First-principles data

Task: estimate the r²SCAN result for aluminum incorporated on the zinc sublattice (Al_Zn) in ordered Hg0.5Zn0.5S0.5Se0.5 (P3m1, trigonal) (1 in 9).
Answer: unit-cell parameter a 4.095 Å, lattice parameter c 6.794 Å, mean distance between the dopant and its 4 nearest neighbours 2.396 Å and per-atom volume change ΔV/V0 1.227 %

Q: What does PBE+D3(BJ) give for Cd3HgCl5Br3 (Cm)?
A: The unit-cell parameter a is 16.48 Å, the b-axis lattice constant is 3.936 Å, the lattice parameter c is 12.26 Å, the density ρ is 4.923 g/cm^3, the average nearest-neighbour interatomic distance is 2.697 Å and the lattice angle β of the conventional cell is 125.9 deg.

Q: What does PBE give for ordered In0.6Al0.4P0.6As0.4 (Cm, monoclinic)?
A: The unit-cell parameter a is 7.178 Å, the b-axis lattice constant is 4.144 Å and the lattice parameter c is 17.14 Å.

Task: estimate the r²SCAN result for titanium incorporated on the indium sublattice (Ti_In) in InN (F-43m, cubic) (1 in 16).
Answer: unit-cell parameter a 4.986 Å, mean distance between the dopant and its 4 nearest neighbours 1.956 Å and per-atom volume change ΔV/V0 -1.089 %

Q: What does PBE give for Ge substituting for Si (9-fold site) in α-Ta5Si3 (I4/mcm) (16.7% Ge)?
A: The unit-cell parameter a is 6.578 Å, the lattice parameter c is 11.98 Å, the mean distance between the dopant and its 9 nearest neighbours is 2.634 Å and the per-atom volume change ΔV/V0 is 0.844 %.

Task: estimate the r²SCAN result for scheelite SrWO4 (I41/a).
Answer: unit-cell parameter a 5.446 Å and lattice parameter c 11.94 Å
In experiments on SrWO4 (I41/a), a = 5.417, c = 11.951 Å (scheelite).

Task: estimate the PBE+D3(BJ) result for iodine incorporated on the selenium sublattice (I_Se) (site 3 of 3) in ordered PtS0.5Se1.5 (P3m1, trigonal) (16.7% I).
Answer: unit-cell parameter a 3.746 Å, lattice parameter c 9.918 Å, mean distance between the dopant and its 3 nearest neighbours 2.781 Å and per-atom volume change ΔV/V0 5.477 %

Q: What does PBEsol give for antimony incorporated on the silicon sublattice (Sb_Si) in thortveitite-type Y2Si2O7 (1 in 6)?
A: The unit-cell parameter a is 6.912 Å, the b-axis lattice constant is 9.041 Å, the lattice parameter c is 4.805 Å, the mean distance between the dopant and its 4 nearest neighbours is 1.962 Å and the per-atom volume change ΔV/V0 is 2.567 %.